First-principles data

We ran r²SCAN+rVV10 on the reaction NH2* + H* → NH3(g) (recombinative desorption) at an adatom and the nearest rest atom (N-H and Ga-NH2) on otherwise H-covered GaN(0001)-2×2 with N adatoms (1.05 nm² cell) and found that its net Bader charge of the reacting Ga atom at the saddle point is 1.68 e and its net Bader charge of the reacting H atom at the saddle point is 0.48 e.
We ran r²SCAN+rVV10 on the reaction Zn (adatom) + Ga (top layer) → Zn (top layer) + Ga (adatom) (an adatom's exchange into the top layer) on clean GaN(10-10) (1.32 nm² cell) and found that its net Bader charge of the reacting Ga atom at the saddle point is 0.83 e and its net Bader charge of the reacting Zn atom at the saddle point is 0.80 e.
When the ligand transfer F* + AlCl(CH3)2 → Cl* + AlF(CH3)2, which hands Cl to a top Ga atom (originally bonded to 3 F and 2 O; already with 2 Cl in place of as many F) on fluorinated β-Ga2O3(010), with 11.6 F per nm² (1.37 nm² cell) is calculated with r²SCAN+rVV10 (remark: the surface is metastable, as it has a lower form), the Bader charge of the reacting Ga at the TS is 1.91 e, the Bader charge of the reacting F at the TS is -0.85 e, the Bader charge of the reacting Al at the TS is 2.44 e and the Bader charge of the reacting Cl at the TS is -0.65 e.